With r²SCAN, we obtain for the (010) surface of Nb₃CN₂ (space group Amm2) (4.6 Å film) a mean nearest-neighbor separation of 2.015 Å, a slab thickness d between the centres of the outermost atoms of 3.484 Å and a minimum nearest-neighbour distance of 1.986 Å.
Calculations on a neutral B vacancy (site 1 of 2) in NbMoB4 (space group Pmmm) (24-atom cell, from the pure elements) with PET-OMat-S (machine-learned potential) yield an E_f of 0.22 eV.
With LDA, we obtain for ZnMgO₂ (space group P4̄m2) a cell volume per atom of 11.5 Å³/atom.
Calculations on a H substitutional on O (HO) in alpha-quartz GeO₂ (space group P3₁21) (1 in 18) with PBE+D3 yield a net μ_spin per cell of 1 μ_B and a largest on-site spin moment of 0.307 μ_B.
Calculations on the (112̄0) surface of YLaO₃ (space group P3m1) (5.7 Å film) with PBE yield an ionization potential (IP) of 3.78 eV.
With revPBE+D3(BJ), we obtain for the (112̄0) surface of Ga₂In₃AsSb₄ (space group R3m) (6.8 Å film) (remark: doubtful: it includes the strain energy of another functional's geometry) a surface energy σ of 0.69 J/m2.
Calculations on the (001) surface of HfOS (space group P2₁3) (11.3 Å film) with PBEsol yield an electron affinity χ of 2.92 eV.
With PBEsol, we obtain for the (112̄0) surface of AlGaAs₂ (space group P3m1) (8.0 Å film) an electron affinity χ of 3.98 eV.